Simulation summary

| Formula | Symmetry | Case | Theory | Mean NN distance [Å] | Distance between the top and bottom atomic planes of the slab [Å] | Shortest interatomic distance d_min [Å] |
|---|---|---|---|---|---|---|
| bismuth sesquioxide (0001) | R3̄c, #167 | 4.6 Å thin film | DFT (PBEsol) | 2.165 | 3.871 | 2.139 |